Calculated properties

Q: What does r²SCAN give for YRhIrIn (F-43m)?
A: The unscreened Drude plasma energy is 3.07 eV, the position of the lowest plasmon resonance is 13.01 eV, the plasmonic quality factor −ε1/ε2 at 633 nm is 0.21, the total solar absorptance of an opaque surface is 41 %, the fraction of daylight transmitted by a 10-nm-thick film is 33 % and the ⟨ε2^inter⟩ (800–2500 nm) is 50.

Q: What does r²SCAN give for Pt4 Sc3 Y1 (P4/mmm)?
A: The unscreened Drude plasma energy is 6.85 eV, the position of the lowest plasmon resonance is 11.99 eV, the plasmonic quality factor −ε1/ε2 at 633 nm is 0.72, the total solar absorptance of an opaque surface is 36 %, the fraction of daylight transmitted by a 10-nm-thick film is 50 % and the hyperbolic spectral bandwidth Δ(ħω) is 0.00 eV.

Q: What does r²SCAN give for Ge3 Pt4 Y2 Zn1 (P-4m2)?
A: The unscreened Drude plasma energy is 4.47 eV, the minimum unscreened plasma energy over polarizations is 3.29 eV, the position of the lowest plasmon resonance is 15.28 eV, the plasmonic quality factor −ε1/ε2 at 633 nm is 0.37, the total solar absorptance of an opaque surface is 42 % and the fraction of daylight transmitted by a 10-nm-thick film is 41 %.

Task: estimate the r²SCAN result for B1 Pt3 Y1 (P4mm).
Answer: unscreened Drude plasma energy 4.25 eV, minimum unscreened plasma energy over polarizations 4.09 eV, position of the lowest plasmon resonance 13.42 eV, plasmonic quality factor −ε1/ε2 at 633 nm 0.02, total solar absorptance of an opaque surface 40 % and fraction of daylight transmitted by a 10-nm-thick film 15 %

Task: estimate the r²SCAN result for B2 Mg2 Mo1 Rh5 (P4/mbm).
Answer: unscreened Drude plasma energy 3.63 eV, minimum unscreened plasma energy over polarizations 2.73 eV, position of the lowest plasmon resonance 16.66 eV, total solar absorptance of an opaque surface 44 %, fraction of daylight transmitted by a 10-nm-thick film 20 % and hyperbolic spectral bandwidth Δ(ħω) 0.00 eV

Q: What does r²SCAN give for Ti6IrSe2 (P-62m)?
A: The unscreened Drude plasma energy is 3.16 eV, the minimum unscreened plasma energy over polarizations is 2.05 eV, the position of the lowest plasmon resonance is 18.87 eV, the plasmonic quality factor −ε1/ε2 at 633 nm is 0.15, the total solar absorptance of an opaque surface is 39 % and the fraction of daylight transmitted by a 10-nm-thick film is 20 %.

Task: estimate the r²SCAN result for La1 Pd1 Pt2 Sn3 Y2 (Amm2).
Answer: unscreened Drude plasma energy 2.87 eV, minimum unscreened plasma energy over polarizations 2.32 eV, position of the lowest plasmon resonance 13.88 eV, plasmonic quality factor −ε1/ε2 at 633 nm 0.03, total solar absorptance of an opaque surface 47 % and fraction of daylight transmitted by a 10-nm-thick film 27 %

Task: estimate the r²SCAN result for Al4 Cu9 La1 (I4/mcm).
Answer: unscreened Drude plasma energy 3.95 eV, minimum unscreened plasma energy over polarizations 3.54 eV, position of the lowest plasmon resonance 13.48 eV, plasmonic quality factor −ε1/ε2 at 633 nm 0.41, total solar absorptance of an opaque surface 33 % and fraction of daylight transmitted by a 10-nm-thick film 28 %